Simulation summary

DFT (PBEsol) predicts that RuCo$_{3}$Ni$_{3}$(11-20) (R3m, No. 160) (3.8 Å thick film) has an average nearest-neighbor distance ⟨d$_{NN}$⟩ of 2.323 Å, a height difference between the highest and lowest nuclei in the film of 2.441 Å and a minimum distance between any two atoms of 2.234 Å.
DFT (PBEsol) predicts that Ba$_{2}$MgAl$_{2}$As$_{4}$(010) (C2/m, No. 12) (4.0 Å thick film) has a surface energy per unit area of 0.6 J m-2.
MACE-MPA-0 (machine-learned potential) gives Zr$_{3}$ScIr$_{6}$In$_{4}$ (Pm, No. 6) a ΔE$_{f}$ of -0.6 eV per atom.
r2SCAN+SOC gives the (110) surface of Y2ScZn (P4mm) (12.1 Å film) (remark: doubtful: it includes the strain energy of another functional's geometry) a surface energy per unit area of 1.1 J m-2.
HSEsol gives a (11-20) film of MoRuGe (about 8 Å thick (on the ordered crystal's own axes), with Co for the outermost Ru) a calculated band gap E$_{g}$ of 0.0 eV.
DFT (r2SCAN) predicts that a (010)-oriented film of OsTe$_{2}$ (ca. 13 Å thick, outermost tellurium exchanged for selenium) has an ionisation energy of 5.1 eV.
r2SCAN+SOC gives a neutral Si monovacancy (V$_{Si}$) (site 7 of 7) in Si$_{7}$C$_{3}$Ge$_{4}$ (Cm, No. 8) (supercell of 42 atoms) a near-Fermi-level density of states (DOS, window half-width ≈ 0.4 eV) of 0.167 states/eV per atom.
LDA+SOC gives ordered Sn$_{0.2}$Ge$_{0.8}$ (I4$_{1}$/a, No. 88) a near-Fermi-level density of states (DOS, window half-width ≈ 0.4 eV) of 0.053 states/eV per atom.
r2SCAN-L predicts that B2 YAl(110) (10.1 Å thick film) has a WF of 3.3 eV.
SevenNet-l3i5+D3(BJ) (machine-learned potential) predicts that ordered InSe$_{0.5}$S$_{0.5}$ (P-6m2, No. 187) has a ΔE$_{f}$ of -0.5 eV per atom.
DFT (r2SCAN) predicts that Co$_{2}$Pd$_{3}$(10-11) (R-3m, No. 166) (4.6 Å thick film) has a surface energy per unit area of 1.8 J m-2.
DFT (r2SCAN) predicts that In replacing W (In$_{W}$) in a sheet of WSe$_{2}$ (1 out of 12) has a cell length a of 3.368 Å, a vertical distance between the top and bottom atoms of 3.352 Å, an average distance from the impurity site to the 6 nearest atoms of 2.710 Å and an areal strain based on area per atom of 3.238 %.